First-principles data

With r2SCAN, we obtain for interstitial Ni (Ni<sub>i</sub>) diffusion in polar orthorhombic hafnium oxide (q = +2, unpaired electrons: 2) (remark: this method missed its lab check) a migration energy barrier in the [0 0 1] direction of 2.24 eV.

With HSE06, we obtain for Mg migration by the interstitial mechanism in ZnO (wurtzite, charge +2) (remark: this method missed its lab check) a migration barrier in the (0 0 1) plane of 0.97 eV.